## WO3 [P2_1/c, No. 14]
PBEsol results
formation energy per atom: -2.21 eV atom⁻¹
experiment: WO3 (monoclinic, P21/c): formation enthalpy = -842.7 kJ/mol (298 K)

## RuRh4Ga5 [P4/mmm, No. 123]
r2SCAN+rVV10 results
formation energy per atom: -0.69 eV atom⁻¹

## KLiO [P4/nmm, No. 129]
r²SCAN results
formation energy per atom: -1.56 eV atom⁻¹

## Sn2CuIn [P4/mmm]
BLYP results
formation energy per atom: 0.36 eV atom⁻¹

## RhPt3 [P4/mmm, No. 123]
PBEsol results
formation energy per atom: -0.01 eV atom⁻¹

## LaFBrI [R3m, No. 160]
BEEF-vdW results
formation energy per atom: -2.80 eV atom⁻¹

## Co2AlGe2 [P-3m1, No. 164]
RPA@r2SCAN results
formation energy per atom: -0.21 eV atom⁻¹

## La2Ni2ON3 [Fmmm, No. 69]
r²SCAN results
formation energy per atom: -1.10 eV atom⁻¹

## In6BiSbTe4 [C2/m]
HSE06 results
formation energy per atom: -0.24 eV atom⁻¹

## ZnV2O6 [Amm2, No. 38]
r2SCAN+D3(BJ)-ATM results
formation energy per atom: -2.24 eV atom⁻¹

## ordered Ta0.5Nb0.5As0.5P0.5 [Imm2, No. 44]
PBEsol results
formation energy per atom: -0.88 eV atom⁻¹

## SrMgPt2Ga4 [Amm2, No. 38]
r²SCAN results
formation energy per atom: -0.67 eV atom⁻¹

## Ba2SrTiSn2O9 [P-3m1, No. 164]
HSE06 results
formation energy per atom: -2.58 eV atom⁻¹

## InNbO4 [I-4m2]
MS2 results
remark: doubtful: it includes the strain energy of another functional's geometry
formation energy per atom: -2.24 eV atom⁻¹

## chalcopyrite CuGaS2
MS-B86bl results
formation energy per atom: -0.48 eV atom⁻¹

## TaPt [P4/mmm, No. 123]
HSE06 results
remark: doubtful: it includes the strain energy of another functional's geometry
formation energy per atom: -0.76 eV atom⁻¹

## Li2Ba2SbBi [P-6m2]
PBEsol results
formation energy per atom: -0.92 eV atom⁻¹

## KTlSe2 [I4/mcm, No. 140]
PET-OMAD-S (machine-learned potential) results
formation energy per atom: -0.63 eV atom⁻¹

## Ge2CN4 [Aea2, No. 41]
PET-OMAD-S (machine-learned potential) results
formation energy per atom: -0.02 eV atom⁻¹

## ordered Sn2PbSe0.5Te2.5 [P3m1, No. 156]
LDA results
remark: doubtful: it includes the strain energy of another functional's geometry
formation energy per atom: -0.35 eV atom⁻¹

## HfCuGa2 [P4/mmm, No. 123]
r²SCAN results
formation energy per atom: -0.40 eV atom⁻¹

## BaAgAuS2 [Cmme, No. 67]
LDA results
remark: doubtful: it includes the strain energy of another functional's geometry
formation energy per atom: -0.93 eV atom⁻¹

## HfRuI6 [P-31m, No. 162]
LDA results
formation energy per atom: -1.01 eV atom⁻¹

## ordered ZrSe1.5Te0.5 [P3m1, No. 156]
rev-vdW-DF2 results
formation energy per atom: -1.28 eV atom⁻¹

## ordered Hg0.4Cd0.6S0.8Se0.2 [R3m, No. 160]
optB86b-vdW results
remark: doubtful: it includes the strain energy of another functional's geometry
formation energy per atom: -0.47 eV atom⁻¹

## CdYAuGa [F-43m, No. 216]
HSE06 results
formation energy per atom: -0.57 eV atom⁻¹

## LiAg4Br5 [I4/m, No. 87]
MS-B86bl results
remark: doubtful: it includes the strain energy of another functional's geometry
formation energy per atom: -0.47 eV atom⁻¹

## SnGeSi [C2/m, No. 12]
PBEsol results
formation energy per atom: 0.07 eV atom⁻¹

## TiV2Sn [Ama2]
HSE06 results
remark: doubtful: it includes the strain energy of another functional's geometry
formation energy per atom: -0.15 eV atom⁻¹

## Zr3Ti3MgSe2 [P-62m]
SevenNet-0 (machine-learned potential) results
formation energy per atom: -0.50 eV atom⁻¹

## In4AlP3N2 [Cm, No. 8]
r²SCAN results
formation energy per atom: -0.29 eV atom⁻¹

## Au2Ag2SnSb [R3m, No. 160]
r2SCAN+SOC results
formation energy per atom: 0.00 eV atom⁻¹